DFT results

| crystal | symmetry | system | method | work function Φ [eV] |
|---|---|---|---|---|
| MnCoPdNi (110) | Pmm2 | thickness t = 6.4 Å | revPBE | 4.37 |